Within HSE06, BaPbTi₂O₆ (space group No. 99) is found to have a volume of 13 Å³/atom.

Within r2SCAN, Co3Al2Si (space group P-3m1) is found to have a bulk elastic modulus of 208 GPa.